Simulation summary

Task: estimate the r2SCAN result for Ca16Sr7Ba6 (Fm-3m, #225).
Answer: nearest neighbours (Sr–Ca) 3.77 Å and nearest neighbours (Ba–Ca) 4.53 Å

Q: What does r2SCAN give for SmLi3Sb2 (P-3m1, #164)?
A: The nearest neighbours (Li–Sb) is 2.74 Å, the nearest neighbours (Li–Li) is 2.84 Å and the nearest neighbours (Sm–Sb) is 3.21 Å.

Task: estimate the r2SCAN result for AM-1 (Na2TiSi4O11·2H2O).
Answer: nearest neighbours (H–O) 0.98 Å, nearest neighbours (Si–O) 1.59 Å, nearest neighbours (Ti–O) 1.72 Å and nearest neighbours (Na–O) 2.37 Å

Task: estimate the r2SCAN result for CdTi4ON2 (P-6m2).
Answer: nearest neighbours (Ti–N) 2.05 Å, nearest neighbours (Ti–O) 2.23 Å and nearest neighbours (Cd–Ti) 3.00 Å